PBEsol at r²SCAN's lattice run on cubic Y2O3 in Ia-3, Al on Y's site next to a vacancy of O, charge -2, C1 symmetry finished: mean Al–O distance (defect Al to 2 O neighbours) = 1.853 Å